Computed values

formula, space group, method, remark, energy relative to the composition-weighted average of LiBiS and LiBiSe in their P21/m forms [meV/atom]
Li4Bi4SeS3, Cm, PBEsol, -, 0.413
Li2Bi2SeS, "Pm, #6", PET-OMAD-S+D3(BJ) (machine-learned potential), -, -3.144
Li4Bi4Se3S, "Cm, #8", BLYP, doubtful: it includes the strain energy of another functional's geometry, 0.785